Simulation summary

Q: What does HSE06 give for near-interface V_O, a-Al2O3 on bixbyite In2O3(001) (5.1 Å into the amorphous Al2O3 from interface 2, total charge +1, reaction: H in the O vacancy → the vacancy + H on a nearby anion) (remark: one path at one site in one model; not checked against measurements)?
A: The barrier for the forward reaction is 2.47 eV.